When SrCuIn3 (I4mm) is calculated with SevenNet-0 (machine-learned potential), the formation enthalpy is -0.29 eV per atom. When hexagonal PdNi4In (P-6m2, No. 187) is calculated with MS-B86bl (remark: doubtful: it includes the strain energy of another functional's geometry), the formation enthalpy is 0.12 eV per atom. We ran PBEsol on tetragonal Ru3IrNiAl5 (P4mm, No. 99) and found that its formation enthalpy is -0.73 eV per atom. When cubic tin ditelluride (SnTe2) (Fd-3m, No. 227) is calculated with r²SCAN, the formation enthalpy is -0.13 eV per atom.